First-principles data

crystal	symmetry	theory	result
L21 Cu2HfAl	-	r2SCAN	ΔE_f -0.36 eV atom⁻¹
monoclinic Mg2As2O7	Cm	r2SCAN+rVV10	shear modulus μ 52 GPa; Young's modulus E 130 GPa